According to r²SCAN, RuNb₈ in I4/mmm has a formation enthalpy of -0.13 eV per atom.

According to r²SCAN, Au-site Ag (AgAu) (next to 2 Au, 2 In and 6 Ni) in InAu₂Ni₂ in C2/c (1-in-12 replacement) has an electronic DOS in a window of about ±0.4 eV centered on the Fermi energy of 0.611 states/eV per atom.

At the BLYP level, ordered CdSe₀.₂₅Te₀.₅S₀.₂₅ in Pm (remark: doubtful: it includes the strain energy of another functional's geometry) shows a ΔE_mix vs. Amm2 Cd₄SeTe₃ and Amm2 Cd₄SeS₃ of 26.27 meV/atom.

At the PBEsol+DMFT level, ordered MnAlSi₀.₂₅Ge₀.₇₅ in I4mm shows a highest long-lived on-site d-electron moment in the paramagnetic (PM) phase of 1.654 μB and a max. instantaneous d moment of 2.403 μB.

At the r²SCAN level, TiTa2Nb2 in C2/m shows a shortest interatomic distance d_min of 2.799 angstrom.

At the r2SCAN+rVV10+SOC level, a neutral Pd vacancy (site 2 of 7) in PtPd14Bi in Amm2 (32-atom cell) shows an electronic DOS in a window of about ±0.4 eV centered on the Fermi energy of 1.367 states/eV per atom.

According to GGA-PBEsol, the (110) face of chalcopyrite CuBSe₂ (thickness t = 3.7 Å) has a valence band maximum below the vacuum level of 5.65 eV.

According to r²SCAN, the (110) face of AuY₂Mg in P4/mmm (thickness t = 7.8 Å) has a surface energy σ of 1.07 J/m^2.

According to SevenNet-0 (machine-learned potential), a neutral Ti monovacancy (VTi) in Cu₄Ti₃Si₂ in P-62m (relative to the pure elements, supercell of 27 atoms) has an E_f of 2.40 eV.

According to GGA-PBEsol, the neutral As self-interstitial (Asᵢ) in NpAs₂ in P4/nmm (24-site supercell) has a maximum atomic displacement in the host lattice of 0.194 angstrom.

According to GGA-PBEsol, the (11-20) face of In₄Ag₂RhBa in R-3m (thickness t = 9.2 Å) has an electronic DOS in a window of about ±0.2 eV centered on the Fermi energy of 0.528 states/eV per atom.

At the GGA-PBEsol level, Ge-site Sb (SbGe) (next to 4 Ir and 2 Pt) in PtIr₃Ge₄ in Pm (1-in-16 replacement) shows an electronic DOS in a window of about ±0.4 eV centered on the Fermi energy of 0.325 states/eV per atom.

According to vdW-DF2, Zn₂NiFe in P4/mmm has a calculated band gap of 0.00 eV.

According to SevenNet-0+D3(BJ) (machine-learned potential), CuAgC8N6 in Cm has a bulk modulus B of 27 GPa.

According to HSE12, CuAg₅ in Amm2 has a calculated band gap of 0.00 eV.

According to GGA-PBEsol, a (100) film of Ag5Al3 (about 9 Å thick ({103} on the underlying tetragonal axes)) has a workfunction of 4.39 eV.